Calculated properties

| Formula | System | Method | Remark | Harmonic free energy of adsorption at 10 Pa (200 °C) [eV] | Harmonic free energy of adsorption at 10 Pa (300 °C) [eV] | Harmonic free energy of adsorption at 10 Pa (400 °C) [eV] |
|---|---|---|---|---|---|---|
| CH3 adsorbed on Al/Cu-terminated θ-CuAl2(101) | - | RPBE//rev-vdW-DF2 | the same calculation in rev-vdW-DF2 missed its lab check on binding energies | -0.62 | -0.40 | -0.17 |
| CH3N(CH3)CH2CHCH2 adsorbed on Al-terminated Ni2Al3(10-11) | - | rev-vdW-DF2 | this method missed its lab check on binding energies | -1.07 | -0.75 | -0.44 |
| AlH2F adsorbed on Al-terminated NiAl(100) | - | r2SCAN+rVV10//rev-vdW-DF2 | the same calculation in rev-vdW-DF2 missed its lab check on binding energies | -1.66 | -1.41 | -1.16 |
| HBr on (131)-oriented C54 TiSi₂ with a mixed Si/Ti terminating layer (crystal axes chosen so that a < b < c) | - | optB88-vdW//rev-vdW-DF2 | the same calculation in rev-vdW-DF2 missed its lab check on binding energies; some starts fell apart, so it may be short-lived | 0.32 | 0.53 | 0.73 |
| CH₃CHCH₂ on Al/Cu-terminated η2-CuAl(001) (axis setting b < c < a) | - | RPBE//rev-vdW-DF2 | the same calculation in rev-vdW-DF2 missed its lab check on binding energies | 0.74 | 1.01 | 1.28 |
| HCHO adsorbed on Al/Ru-terminated RuAl(110) | - | r2SCAN+rVV10//rev-vdW-DF2 | the same calculation in rev-vdW-DF2 missed its lab check on binding energies; the slab's lower magnetic state isn't used | -0.73 | -0.46 | -0.20 |
| ZrCl₃ on aluminum-terminated D0₂₃-structured ZrAl₃(110) | - | rev-vdW-DF2 | this method missed its lab check on binding energies | -1.56 | -1.29 | -1.01 |
| cyclo[CH2CH2CH2CH2CH2] adsorbed on Si-terminated Mo5Si3(110) | - | rev-vdW-DF2 | this method missed its lab check on binding energies | 0.69 | 0.91 | 1.14 |
| SiCl₂I₂ adsorbate on the Co/Si-terminated CoSi₂(110) facet | - | rev-vdW-DF2 | this method missed its lab check on binding energies | 0.35 | 0.61 | 0.87 |
| cyclo[CH₂CH₂CH₂CHCH]* on Ir(100) | - | optB88-vdW//rev-vdW-DF2 | the same calculation in rev-vdW-DF2 missed its lab check on binding energies | -0.49 | -0.21 | 0.06 |
| CH₃OH adsorbate on the Si/Ti-terminated Ti₅Si₃(0001) facet | - | rev-vdW-DF2 | this method missed its lab check on binding energies; the program warned about an electronic state | 0.11 | 0.35 | 0.58 |
| Al(acac)(CH₃)₂ on the Cu(111) surface | acac: acetylacetonate | rev-vdW-DF2 | this method missed its lab check on binding energies | 0.57 | 0.83 | 1.09 |
| HfI4 adsorbed on Hf/N-terminated HfN(100) | - | RPBE//rev-vdW-DF2 | the same calculation in rev-vdW-DF2 missed its lab check on binding energies | -1.25 | -0.95 | -0.66 |
| NiCl2 adsorbed on Ni/Si-terminated NiSi(010) (axes b < a < c) | - | rev-vdW-DF2 | this method missed its lab check on binding energies; some starts fell apart, so it may be short-lived | -2.53 | -2.27 | -2.01 |
| SiF₃N(CH₃)₂ adsorbate on the Si-terminated (021) surface of ZrSi₂ (axis setting c < a < b) | - | r2SCAN+rVV10//rev-vdW-DF2 | the same calculation in rev-vdW-DF2 missed its lab check on binding energies | 0.73 | 0.98 | 1.22 |
| Al(CH₃)₃(ads) on Pt(111) | - | optB88-vdW//rev-vdW-DF2 | the same calculation in rev-vdW-DF2 missed its lab check on binding energies; a bond is so stretched that an adsorbate may be little more than its pieces | -1.19 | -0.90 | -0.61 |